Simulation summary

The (100) face of alpha-platinum dibismuthide (Bi termination above Bi and 2 Pt) was studied in r²SCAN+rVV10, where its WF equals 4.33 eV. Within r2SCAN, the (001) face of monoclinic Al3Ca2Cu2 (C2/m, #12) (Al termination above Cu) is found to have a WF of 4.09 eV. The (101) face of tetragonal NbPt2Zn (P4/mmm, #123) (Pt termination above Nb) was studied in r2SCAN, where its WF equals 4.93 eV. Within r2SCAN, the (010) surface of SrPtIn4 (Cmcm) (ending in In over Sr) is found to have a WF of 3.72 eV. The (001) face of monoclinic Ag3BiTe4 (C2/m, #12) (a half-occupied layer of AgBi termination above Te) was studied in r²SCAN+rVV10, where its WF equals 4.63 eV. The (112) face of tetragonal Au2Sn2Sr (P4/nmm, #129) (AuSn termination above Sr2Au2Sn2) was studied in r2SCAN, where its WF equals 3.87 eV. The (001) face of orthorhombic Pd3Se (Cmcm, #63) (Pd2Se termination above Pd) was studied in r2SCAN, where its WF equals 5.21 eV. Within r2SCAN, the (100) surface of WMo3 (Fm-3m) (ending in half a plane of Mo over WMo) is found to have a WF of 3.59 eV. The (001) face of orthorhombic GeNbNi (Pnma, #62) (Ni termination above Ge) was studied in r2SCAN, where its WF equals 4.57 eV. The (111) face of D03 Fe3Ge (Fe termination above Fe and Fe) was studied in r2SCAN, where its WF equals 3.84 eV. Within r2SCAN, the (111) face of cubic CInMn3 (Pm-3m, #221) (Mn3In termination above C) is found to have a WF of 4.33 eV. The (001) face of orthorhombic AuEuIn4 (Cmcm, #63) (a half-occupied layer of EuAuIn termination above In) was studied in r2SCAN, where its WF equals 3.64 eV.